PBEsol run on In₂Sc₃N₅ (No. 12), on the lattice of Y2Sc3N5 (remark: without LO-TO splitting) finished: highest zone-center phonon = 541 cm⁻¹
PBEsol run on ReFePd (P3m1), on the lattice of ReFeNi (remark: without LO-TO splitting) finished: highest zone-center phonon = 365 cm⁻¹
PET-OMAD-S (machine-learned potential) run on HgZn₄Te₅ (No. 44) (remark: without LO-TO splitting) finished: highest zone-center phonon = 188 cm⁻¹
PBEsol run on MgHg₃Se₂Te₂ (No. 35) (remark: without LO-TO splitting) finished: highest zone-center phonon = 281 cm⁻¹
PBEsol run on Zr2S (P63/mmc), +1.5% uniaxial strain along [0001], other dimensions held (remark: without LO-TO splitting) finished: highest zone-center phonon = 318 cm⁻¹
PBEsol run on CsLiSnBr₄Cl₂ (No. 5), -1% biaxial strain in the (001) plane (remark: without LO-TO splitting) finished: highest zone-center phonon = 295 cm⁻¹
r2SCAN run on alpha-FeSi₂, -0.8% biaxial strain in the (001) plane (remark: without LO-TO splitting) finished: highest zone-center phonon = 559 cm⁻¹
MACE-MPA-0 (machine-learned potential) run on HfV₂N (No. 129) (remark: without LO-TO splitting) finished: highest zone-center phonon = 513 cm⁻¹
PET-OMat-S (machine-learned potential) run on AlB₅Sb₅As (No. 6) (remark: without LO-TO splitting) finished: highest zone-center phonon = 598 cm⁻¹
PET-OMat-S (machine-learned potential) run on MgScAgNi (F-43m), on the lattice of MgScPdNi (remark: without LO-TO splitting) finished: highest zone-center phonon = 282 cm⁻¹
PBEsol run on CsNa₂BiBr₆ (No. 146), +2.4% biaxial strain in the (0001) plane, other dimensions held (remark: without LO-TO splitting) finished: highest zone-center phonon = 160 cm⁻¹
SevenNet-l3i5 (machine-learned potential) run on YAg₂Zn₂ (No. 139) (remark: without LO-TO splitting) finished: highest zone-center phonon = 224 cm⁻¹